Formula  Symmetry  Functional  B0 [GPa]  measured
KSrNbPO6  F-43m  MACE-MPA-0 (machine-learned potential)  171  -
wurtzite GaN  P63mc  PBE  171  bulk modulus = 207 GPa (wurtzite, single crystal, X-ray diffraction)
Heusler LiAg2Sn  -  PBEsol  75  -
TaPt3  Pm-3m, no. 221  MACE-MPA-0 (machine-learned potential)  243  -